DFT results

CCSD(T)//ωB97X-D3(BJ) gives gaseous CrO2Cl2 (name: dichlorodioxochromium) (remark: not checked against measurements; a large triples correction; spin-contaminated) an adiabatic ionization potential with rearrangement of the cation of 11.96 eV.
B2GP-PLYP-D3(BJ)//ωB97X-D3(BJ) gives gaseous MnCpF (name: (cyclopentadienyl)fluoromanganese) (remark: not checked against measurements; spin-contaminated) an adiabatic ionisation potential (AIP) of 8.43 eV.
CCSD(T)//ωB97X-D3(BJ) predicts that gaseous AlMe2(NH2) (name: amidodimethylaluminium) (remark: not checked against measurements) has an adiabatic ionisation potential (AIP) of 9.05 eV.
ωB97M-V//ωB97X-D3(BJ) predicts that gaseous Ti(OMe)3(OH2) (name: aquatrimethoxotitanium) (remark: not checked against measurements) has an adiabatic ionisation potential (AIP) of 5.44 eV.
B2GP-PLYP-D3(BJ)//ωB97X-D3(BJ) predicts that gaseous AuBr2 (name: gold dibromide) (remark: not checked against measurements; includes a large, rough spin-orbit shift; a ground state's spin is unsure; the ion may have a lower form) has an adiabatic ionization potential with rearrangement of the cation of 10.26 eV.
r2SCAN-D4//ωB97X-D3(BJ) gives gaseous FeF2(CO)3 (name: tricarbonyldifluoroiron) (remark: not checked against measurements; a ground state's spin is unsure) an adiabatic ionisation potential (AIP) of 8.55 eV, an AEA of 3.27 eV and a vertical detachment energy of the anion of 3.25 eV.
ωB97M-V//ωB97X-D3(BJ) predicts that gaseous SnCl2(OSiH3) (name: dichloro(siloxo)tin) (remark: not checked against measurements) has an adiabatic ionisation potential (AIP) of 8.43 eV.
ωB97M-V//ωB97X-D3(BJ) gives gaseous SnCl3(OtBu) (name: (tert-butoxo)trichlorotin) (remark: not checked against measurements; the ion is at best metastable) an adiabatic ionisation potential (AIP) of 9.49 eV.
r2SCAN-D4//ωB97X-D3(BJ) gives gaseous Co(O)H2 (name: dihydridooxocobalt) (remark: not checked against measurements; the double hybrid and the other functionals disagree; a species has a lower, rearranged form; an electronic state is unsure; the neutral has a lower form) an adiabatic ionization potential with rearrangement of the cation of 5.62 eV.
CCSD(T)//ωB97X-D3(BJ) predicts that gaseous GeHF (name: fluorogermylene) (remark: not checked against measurements) has an adiabatic ionisation potential (AIP) of 9.81 eV, an EA_vert of 0.82 eV, an AEA of 0.91 eV and a vertical detachment energy of the anion of 1.01 eV.
ωB97M-V//ωB97X-D3(BJ) gives gaseous BMe2(NH2) (name: aminodimethylborane) (remark: not checked against measurements) an adiabatic ionisation potential (AIP) of 9.65 eV.
r2SCAN-D4//ωB97X-D3(BJ) gives gaseous HfF3(NMe2) (name: (dimethylamido)trifluorohafnium) (remark: not checked against measurements; a structure keeps a stray imaginary mode) an adiabatic ionisation potential (AIP) of 8.34 eV.
r2SCAN-D4//ωB97X-D3(BJ) gives gaseous Cu(NH2)(acac) (name: (acetylacetonato)(amido)copper) (remark: not checked against measurements; a ground state's spin is unsure) an adiabatic ionisation potential (AIP) of 7.61 eV.
ωB97M-V//ωB97X-D3(BJ) predicts that gaseous SiCl3CH2SiCl2 (remark: not checked against measurements) has an adiabatic ionization potential with rearrangement of the cation of 6.57 eV.
r2SCAN-D4//ωB97X-D3(BJ) gives gaseous SiF2I (name: difluoroiodosilyl radical) an adiabatic ionisation potential (AIP) of 8.25 eV.
B2GP-PLYP-D3(BJ)//ωB97X-D3(BJ) predicts that gaseous GeCl4(py) (name: tetrachloro(pyridine)germanium) (remark: not checked against measurements; DFT may falsely share the charge between the ion's pieces) has an adiabatic ionization energy (cation is a weakly bound complex of fragments) of 8.94 eV.
ωB97M-V//ωB97X-D3(BJ) gives gaseous Hf(EtCp) (name: (ethylcyclopentadienyl)hafnium) (remark: not checked against measurements; a ground state's spin is unsure; spin-contaminated) an adiabatic ionisation potential (AIP) of 5.83 eV.
ωB97M-V//ωB97X-D3(BJ) predicts that gaseous Ni(OMe)2 (name: dimethoxonickel) (remark: not checked against measurements; a ground state's spin is unsure) has an adiabatic ionisation potential (AIP) of 9.17 eV.
r2SCAN-D4//ωB97X-D3(BJ) gives gaseous P(tBu)Cl2 (name: (tert-butyl)dichlorophosphine) (remark: not checked against measurements) an adiabatic ionisation potential (AIP) of 8.38 eV, an AEA of 0.97 eV and a vertical detachment energy of the anion of 2.71 eV.
ωB97M-V//ωB97X-D3(BJ) predicts that gaseous BFBr (name: bromofluoroboron) has an adiabatic ionisation potential (AIP) of 7.58 eV.
PBE0-D3(BJ)//ωB97X-D3(BJ) gives gaseous Si2H3 (name: disilenyl radical) an adiabatic ionisation potential (AIP) of 7.58 eV.
PBE0-D3(BJ)//ωB97X-D3(BJ) gives gaseous AlFI (name: fluoroiodoaluminium) an adiabatic ionisation potential (AIP) of 7.87 eV.
PBE0-D3(BJ)//ωB97X-D3(BJ) predicts that gaseous NHCl (name: chlorohydridonitrogen) (remark: not checked against measurements; a ground state's spin is unsure) has an adiabatic ionisation potential (AIP) of 10.39 eV.
r2SCAN-D4//ωB97X-D3(BJ) predicts that gaseous TiCl4(PH3) (name: tetrachloro(phosphine)titanium) (remark: not checked against measurements; DFT may falsely share the charge between the ion's pieces) has an adiabatic ionization energy (cation is a weakly bound complex of fragments) of 9.11 eV.